crystal; method; remark; result
O on Se's site beside a vacancy of Se in the same plane in free-standing monolayer 2H-MoSe2; dielectric-dependent range-separated hybrid r2SCAN; a charge is only barely stable; "favoured charge state q for E_F in the middle of the gap 0.00 e; highest stable charge state 1 e; most negative stable charge state -1 e"
freestanding monolayer 2H-MoS2 with OH at the S site; HSE; -; "favoured charge state q for E_F in the middle of the gap 1 e; highest stable charge state 1 e; most negative stable charge state 0.00 e"
freestanding monolayer 2H-WSe2 with CH3 at the Se site; HSE; -; "favoured charge state q for E_F in the middle of the gap 1 e; highest stable charge state 1 e; most negative stable charge state -1 e"
vacancy of N beside a vacancy of N in free-standing monolayer h-BN; HSE; -; "favoured charge state q for E_F in the middle of the gap 0.00 e; highest stable charge state 1 e; most negative stable charge state -1 e"
isolated tungsten adatom on an unsupported 2H-MoTe2 monolayer; r2SCAN+rVV10; -; favoured charge state q for E_F in the middle of the gap 0.00 e
chlorine adatom on free-standing single-layer phosphorene; r2SCAN+rVV10; -; favoured charge state q for E_F in the middle of the gap 0.00 e
Cl on S's site in free-standing monolayer WS2 (2H) under 2% biaxial compression; r2SCAN+rVV10; -; favoured charge state q for E_F in the middle of the gap 1 e
F adsorbed on free-standing monolayer 1T-HfSe2; rev-vdW-DF2; -; favoured charge state q for E_F in the middle of the gap -1 e
B substitutional at the Se site of freestanding single-layer InSe; dielectric-dependent range-separated hybrid r2SCAN; -; "favoured charge state q for E_F in the middle of the gap 0.00 e; highest stable charge state 1 e; most negative stable charge state -1 e"
P substituting for S in free-standing monolayer 1T-HfS2; dielectric-dependent range-separated hybrid r2SCAN; -; "favoured charge state q for E_F in the middle of the gap -1 e; highest stable charge state 2 e; most negative stable charge state -1 e"
Mg substitutional at the Ga site of freestanding single-layer GaS; dielectric-dependent range-separated hybrid r2SCAN; -; "favoured charge state q for E_F in the middle of the gap -1 e; highest stable charge state 1 e; most negative stable charge state -1 e"